r2SCAN run on La4AlSn3 (space group Pmm2), neutral La vacancy (next to 1 Al and 6 Sn), 32-atom cell, from the pure elements finished: E_form = 2.80 eV
SevenNet-l3i5 (machine-learned potential) run on tetragonal Mn2AgAl3 intermetallic (space group P4/mmm), neutral Ag on the Al site (Ag_Al) (next to 4 Ag, 4 Al and 4 Mn), 24-atom cell, from the pure elements finished: E_form = 0.87 eV
HSE06 run on K4CdBr6 (space group R-3c), neutral K vacancy (6-fold site), 44-atom cell, from the pure elements (remark: doubtful: it includes the strain energy of another functional's geometry) finished: E_form = 5.11 eV
r2SCAN+D3(BJ)-ATM run on rhombohedral Ca3LaY3Te8 (calcium lanthanum yttrium telluride) (space group R-3m), neutral Te on the Ca site (Te_Ca), 30-atom cell, from the pure elements (remark: doubtful: the cell, or its vacuum, may be too small for this result) finished: E_form = 3.19 eV
OFR2 run on tetragonal Ca2Ag3AlSn4 intermetallic (space group P-4m2), neutral native Ag interstitial (Ag_i), 30-atom cell, from the pure elements (remark: doubtful: it includes the strain energy of another functional's geometry) finished: E_form = 1.21 eV
r2SCAN run on TiTaSb (space group I4/mmm), neutral Ti vacancy, 30-atom cell, from the pure elements finished: E_form = 1.28 eV
PBEsol run on rhombohedral ScHf4N5 (scandium hafnium nitride) (space group R-3m), neutral Hf-site vacancy (V_Hf) (site 1 of 2), 30-atom cell, from the pure elements finished: E_form = 2.61 eV
SevenNet-0 (machine-learned potential) run on tetragonal CeCu2Si2 (cerium copper silicide) (space group I4/mmm), neutral Ce-site vacancy (V_Ce), 25-atom cell, from the pure elements finished: E_form = 3.69 eV